DFT results

| formula | system | method | In(central)–O(leaving) bond length [Å] |
|---|---|---|---|
| second intermediate in the aqueous cleavage of the In-O bond of InF2(H2O)-OIn(OH)2(H2O) (a cluster model of In2O3) by H2O2 (keeping its O-O bond) | 3 further explicit waters, etchant at 1 mol/L, a path on which the metal first binds the new group; at this point: with the bond whole and a new group other than water on the metal | B3LYP-D4/C-PCM | 2.165 |